(010)-oriented monoclinic Mg₅VO₆ surface in C2/m, 9.0-Å-thick slab
functional: r2SCAN
remark: doubtful
net spin moment: 0.25 μ_B/atom

(311)-oriented L12 PtNi₃ surface, 4.3-Å-thick slab
functional: PBEsol
remark: doubtful
net spin moment: 0.66 μ_B/atom

monoclinic Co₅Cu₃Al₂ in Pm
functional: PBEsol
net spin moment: 0.65 μ_B/atom

tetragonal ordered Y₂Co₂In₀.₅Ga₀.₅ in P4/m
functional: r2SCAN
remark: doubtful: it relaxed to a cell whose proportions differ from the given one's by over 8%
net spin moment: 0.41 μ_B/atom